r²SCAN run on UCo3 (R-3m) finished: plasma frequency = 2.49 eV, rms Fermi velocity = 1.74 ×10⁵ m/s, resistivity times mean free path = 17.5 ×10⁻¹⁶ Ω m², lowest plasma frequency = 2.17 eV, highest plasma frequency = 3.04 eV, resistivity times mean free path along best axis = 13.2 ×10⁻¹⁶ Ω m²
r²SCAN run on Y₈RuAu₂ (C2/m) finished: plasma frequency = 1.82 eV, rms Fermi velocity = 2.30 ×10⁵ m/s, resistivity times mean free path = 35.7 ×10⁻¹⁶ Ω m², lowest plasma frequency = 1.62 eV, highest plasma frequency = 1.98 eV, resistivity times mean free path along best axis = 30.1 ×10⁻¹⁶ Ω m²
r²SCAN run on ErMo₂Al₄ (I4/mmm) finished: plasma frequency = 3.58 eV, rms Fermi velocity = 4.43 ×10⁵ m/s, resistivity times mean free path = 18.0 ×10⁻¹⁶ Ω m², lowest plasma frequency = 3.39 eV, highest plasma frequency = 3.67 eV, resistivity times mean free path along best axis = 16.1 ×10⁻¹⁶ Ω m²
r²SCAN+rVV10 run on Sr₂CaPt (Cmcm) finished: plasma frequency = 2.06 eV, rms Fermi velocity = 3.70 ×10⁵ m/s, resistivity times mean free path = 45.8 ×10⁻¹⁶ Ω m², lowest plasma frequency = 1.64 eV, highest plasma frequency = 2.36 eV, resistivity times mean free path along best axis = 38.1 ×10⁻¹⁶ Ω m²
r²SCAN run on Mg3PdIn3Ge2 (P-62m) finished: plasma frequency = 4.11 eV, rms Fermi velocity = 8.52 ×10⁵ m/s, resistivity times mean free path = 27.4 ×10⁻¹⁶ Ω m², lowest plasma frequency = 3.39 eV, highest plasma frequency = 5.25 eV, resistivity times mean free path along best axis = 18.6 ×10⁻¹⁶ Ω m²
r²SCAN+rVV10 run on La₆BiSe₃S₂ (C2/m) finished: plasma frequency = 3.37 eV, rms Fermi velocity = 4.87 ×10⁵ m/s, resistivity times mean free path = 22.4 ×10⁻¹⁶ Ω m², lowest plasma frequency = 3.03 eV, highest plasma frequency = 3.66 eV, resistivity times mean free path along best axis = 19.3 ×10⁻¹⁶ Ω m²
r²SCAN run on CeIn₂ (Imma) finished: plasma frequency = 2.65 eV, rms Fermi velocity = 4.10 ×10⁵ m/s, resistivity times mean free path = 30.4 ×10⁻¹⁶ Ω m², lowest plasma frequency = 2.49 eV, highest plasma frequency = 2.94 eV, resistivity times mean free path along best axis = 28.9 ×10⁻¹⁶ Ω m²
r²SCAN run on ScZrN (P-6m2) finished: plasma frequency = 2.17 eV, rms Fermi velocity = 3.10 ×10⁵ m/s, resistivity times mean free path = 35.3 ×10⁻¹⁶ Ω m², lowest plasma frequency = 1.36 eV, highest plasma frequency = 2.48 eV, resistivity times mean free path along best axis = 29.6 ×10⁻¹⁶ Ω m²
r²SCAN run on ZrCrP (I4/mmm) finished: plasma frequency = 3.17 eV, rms Fermi velocity = 3.11 ×10⁵ m/s, resistivity times mean free path = 16.7 ×10⁻¹⁶ Ω m², lowest plasma frequency = 2.91 eV, highest plasma frequency = 3.29 eV, resistivity times mean free path along best axis = 15.5 ×10⁻¹⁶ Ω m²
r²SCAN run on ScPd₃Cu₂ (Cmmm) finished: plasma frequency = 3.37 eV, rms Fermi velocity = 3.97 ×10⁵ m/s, resistivity times mean free path = 20.1 ×10⁻¹⁶ Ω m², lowest plasma frequency = 2.83 eV, highest plasma frequency = 4.12 eV, resistivity times mean free path along best axis = 14.5 ×10⁻¹⁶ Ω m²
r²SCAN run on Ca₂LaAg₉ (R-3m) finished: plasma frequency = 3.70 eV, rms Fermi velocity = 4.47 ×10⁵ m/s, resistivity times mean free path = 18.2 ×10⁻¹⁶ Ω m², lowest plasma frequency = 3.48 eV, highest plasma frequency = 4.11 eV, resistivity times mean free path along best axis = 15.9 ×10⁻¹⁶ Ω m²
r²SCAN run on HfRhPtZn (F-43m) finished: plasma frequency = 5.63 eV, rms Fermi velocity = 5.35 ×10⁵ m/s, resistivity times mean free path = 9.16 ×10⁻¹⁶ Ω m²
r²SCAN run on TaV5W6 (Immm) finished: plasma frequency = 6.90 eV, rms Fermi velocity = 5.57 ×10⁵ m/s, resistivity times mean free path = 6.66 ×10⁻¹⁶ Ω m², lowest plasma frequency = 6.53 eV, highest plasma frequency = 7.53 eV, resistivity times mean free path along best axis = 5.77 ×10⁻¹⁶ Ω m²
r²SCAN run on Ag₃Au₂Zn₃ (Pmmm) finished: plasma frequency = 8.38 eV, rms Fermi velocity = 12.9 ×10⁵ m/s, resistivity times mean free path = 9.29 ×10⁻¹⁶ Ω m², lowest plasma frequency = 8.32 eV, highest plasma frequency = 8.44 eV, resistivity times mean free path along best axis = 8.95 ×10⁻¹⁶ Ω m²
r²SCAN run on La3MgIn2 (P-3m1) finished: plasma frequency = 2.06 eV, rms Fermi velocity = 2.61 ×10⁵ m/s, resistivity times mean free path = 36.0 ×10⁻¹⁶ Ω m², lowest plasma frequency = 2.04 eV, highest plasma frequency = 2.08 eV, resistivity times mean free path along best axis = 30.3 ×10⁻¹⁶ Ω m²
r²SCAN run on Ba₃Zn₉Ga₂ (Immm) finished: plasma frequency = 3.35 eV, rms Fermi velocity = 4.05 ×10⁵ m/s, resistivity times mean free path = 20.4 ×10⁻¹⁶ Ω m², lowest plasma frequency = 2.13 eV, highest plasma frequency = 3.93 eV, resistivity times mean free path along best axis = 15.3 ×10⁻¹⁶ Ω m²
r²SCAN run on La₆AuGa (I4/mmm) finished: plasma frequency = 3.06 eV, rms Fermi velocity = 3.36 ×10⁵ m/s, resistivity times mean free path = 18.8 ×10⁻¹⁶ Ω m², lowest plasma frequency = 2.75 eV, highest plasma frequency = 3.21 eV, resistivity times mean free path along best axis = 16.7 ×10⁻¹⁶ Ω m²
r²SCAN run on TiTa₂VC₄ (P2/m) finished: plasma frequency = 3.74 eV, rms Fermi velocity = 4.29 ×10⁵ m/s, resistivity times mean free path = 16.4 ×10⁻¹⁶ Ω m², lowest plasma frequency = 3.30 eV, highest plasma frequency = 4.16 eV, resistivity times mean free path along best axis = 13.2 ×10⁻¹⁶ Ω m²
r²SCAN run on Zr6RuIn2 (P-62m) finished: plasma frequency = 3.18 eV, rms Fermi velocity = 2.77 ×10⁵ m/s, resistivity times mean free path = 15.3 ×10⁻¹⁶ Ω m², lowest plasma frequency = 2.08 eV, highest plasma frequency = 4.66 eV, resistivity times mean free path along best axis = 8.46 ×10⁻¹⁶ Ω m²
r²SCAN+U run on CoGeRuO₆ (P-31c) finished: plasma frequency = 1.44 eV, rms Fermi velocity = 1.53 ×10⁵ m/s, resistivity times mean free path = 37.6 ×10⁻¹⁶ Ω m², lowest plasma frequency = 1.41 eV, highest plasma frequency = 1.49 eV, resistivity times mean free path along best axis = 35.7 ×10⁻¹⁶ Ω m²
r²SCAN run on HfAgAuZn (F-43m) finished: plasma frequency = 4.93 eV, rms Fermi velocity = 7.04 ×10⁵ m/s, resistivity times mean free path = 14.6 ×10⁻¹⁶ Ω m²
r²SCAN+rVV10 run on EuSnP (P4/nmm) finished: plasma frequency = 4.04 eV, rms Fermi velocity = 5.24 ×10⁵ m/s, resistivity times mean free path = 22.1 ×10⁻¹⁶ Ω m², lowest plasma frequency = 2.29 eV, highest plasma frequency = 4.67 eV, resistivity times mean free path along best axis = 19.7 ×10⁻¹⁶ Ω m²
r²SCAN run on Zr₅AuIn₄ (P4/mmm) finished: plasma frequency = 4.02 eV, rms Fermi velocity = 5.01 ×10⁵ m/s, resistivity times mean free path = 16.2 ×10⁻¹⁶ Ω m², lowest plasma frequency = 2.75 eV, highest plasma frequency = 4.52 eV, resistivity times mean free path along best axis = 12.9 ×10⁻¹⁶ Ω m²
r²SCAN run on ScAuSn (P6₃mc) finished: plasma frequency = 1.48 eV, rms Fermi velocity = 3.37 ×10⁵ m/s, resistivity times mean free path = 97.5 ×10⁻¹⁶ Ω m², lowest plasma frequency = 1.03 eV, highest plasma frequency = 1.66 eV, resistivity times mean free path along best axis = 83.0 ×10⁻¹⁶ Ω m²